[HSE06 hybrid DFT] (010)-oriented Mg2Cd3STe4 surface (No. 8), 4.5 Å film: surface energy = 0.25 J/m^2
[HSE06 hybrid DFT] (11-20)-oriented LaIrAs2 surface (No. 166), 4.1 Å film: calculated band gap = 0.00 eV
[r2SCAN meta-GGA] Sc5Co4Sn (P4/mmm), (110) surface, 6.5 Å film (remark: doubtful): spin polarisation in the vicinity of the Fermi level = -24.59 %, largest single-site spin moment (m_max) = 1.517 Bohr magnetons
[r2SCAN+SOC] HfZrTi4N6 (No. 156), V_Zr^0, 48-atom cell, from the pure elements (remark: doubtful: it includes the strain energy of another functional's geometry): E_f = 2.45 eV
[SevenNet-l3i5 (machine-learned potential)] Mg2MnI3Br3 (No. 1) (remark: doubtful: it includes the strain energy of another functional's geometry): enthalpy of mixing ΔH_mix from the P-31m end members Mg2MnI6 and Mg2MnBr6 = 9.448 meV per atom
[HSE06 hybrid DFT] Ti2B (No. 12): DOS near EF (about ±0.4 eV) = 0.439 states/eV per atom
[HISS] In4AlP2As3 (Cm), (010) surface, 6.3 Å film: ionization energy = 5.81 eV
[r2SCAN meta-GGA] Sr6AgPt (No. 148): crystal density = 3.799 g/cm^3, mean NN distance = 3.024 Å, mean Pt–neighbor distance (6 nearest neighbors) = 3.000 Å, mean Ag–neighbor distance (6 nearest neighbors) = 3.192 Å